## CoAuIn (11-20) (P3m1), thickness t = 6.7 Å
DFT (PBEsol) results
mean distance to the nearest neighbour: 2.600 Å
distance between the film's outermost nuclei: 5.144 Å
shortest distance between two atoms: 2.300 Å

## LaCu2P2 (10-11) (P-3m1), thickness t = 12.1 Å
r2SCAN+rVV10 results
density of states within about 0.2 eV of the Fermi level: 0.659 states/eV per atom

## Pt5AlSi (P4/mmm), Ga replacing Al, 1/4 substitution
DFT (PBEsol) results
density of states within about 0.4 eV of the Fermi level: 0.457 states/eV per atom

## Y4Ir4Ga (C2/m), neutral vacancy on the Y sublattice (7-fold site), 27 atoms/cell
HSE06 hybrid DFT results
density of states within about 0.4 eV of the Fermi level: 0.382 states/eV per atom

## SrPbSe2 (P4/mmm)
DFT-LDA results
mean electron effective mass: 0.14 electron masses

## MgAl2Se4 (I-4), neutral vacancy on the Mg sublattice, 35 atoms per supercell, pure elements as reference
PBEsol+D3(BJ) results
remark: doubtful: it includes the strain energy of another functional's geometry
formation energy: 4.94 eV

## barium metatantalate (C2/m), W replacing Ta, 1/12 substitution
SOGGA results
net spin moment of the cell: 1 μB
largest spin moment on one atom: 0.680 μB

## yttrium disulfide (010) (C2/m), thickness t = 4.3 Å
DFT-LDA results
remark: doubtful: it includes the strain energy of another functional's geometry
surface energy: 0.84 J/m²

## Sc2FePd (P4/mmm)
r2SCAN meta-GGA results
lattice constant a: 3.202 Å
lattice constant c: 6.371 Å
density: 6.412 g/cm³
mean distance to the nearest neighbour: 2.737 Å
mean distance from Fe to its 8 nearest neighbours: 2.704 Å

## Ca2CrPO7 (Cm)
HSE06 hybrid DFT results
calculated gap between filled and empty levels: 2.343 eV
largest spin moment on one atom: 0.834 μB

## TaIrGe (110) (F-43m), thickness t = 6.3 Å
HSE12s results
work function: 4.47 eV

## Sr2Ir4ZnSn3 (P-4m2), neutral Ir vacancy (site 2 of 3), 30-atom cell
BEEF-vdW results
density of states within about 0.4 eV of the Fermi level: 0.479 states/eV per atom

## NbNiAs, (100) film, about 9 Å thick
DFT (PBEsol) results
lattice constant a: 3.694 Å
lattice constant b: 7.211 Å
mean distance to the nearest neighbour: 2.415 Å
height between the outermost atoms: 9.073 Å

## Tl3CO3F (P6_3/m), Ge replacing C, 1/4 substitution
r2SCANh results
calculated widest gap near the Fermi level: 3.425 eV
calculated gap between filled and empty levels: 3.425 eV

## In6P2As3Sb (P1), neutral Sb on the As site (site 2 of 3), 24 atoms/cell
PBEsol0 results
remark: doubtful
calculated widest gap near the Fermi level: 0.847 eV
calculated gap between filled and empty levels: 0.847 eV

## chalcopyrite CdGeAs2 (I-42d), Au substituting for Ge, 1 in 8
r2SCAN meta-GGA results
substitution energy: 1.66 eV

## Ba2Mg2AlGa (Imma)
MGGAC results
density of states within about 0.4 eV of the Fermi level: 0.650 states/eV per atom

## SC16 gallium arsenide (001), thickness t = 6.9 Å
HSE06 hybrid DFT results
calculated smallest direct gap: 2.301 eV
measured: bulk GaAs (zincblende, F-43m): band gap = 1.43 eV

## Hf2TiCrC4 (C2/m), (010) surface, 7.8 Å film
DFT (PBEsol) results
work function: 3.50 eV

## ordered ZrI2.5Cl0.5 (Amm2), Te replacing I (site 2 of 3), 5% Te-doped
CAM-B3LYP results
remark: doubtful
net spin moment of the cell: 1 μB

## palladium pyrophosphate (C2/c), Au replacing Pd (site 2 of 2), 1/8 substitution
HSE06 hybrid DFT results
substitution energy: 1.60 eV

## NaMn3O6 (C2/m), (010) surface, 12.6 Å film
r2SCAN meta-GGA results
mean distance to the nearest neighbour: 1.931 Å
distance between the film's outermost nuclei: 11.21 Å
shortest distance between two atoms: 1.824 Å

## paramontroseite vanadium dioxide, Sn replacing vanadium, 1/8 substitution
HISS results
remark: doubtful: the cell isn't fully relaxed
net spin moment of the cell: 7 μB
largest spin moment on one atom: 0.877 μB

## Sc4AsSe4 (I4/m)
r2SCAN meta-GGA results
bulk modulus: 67 GPa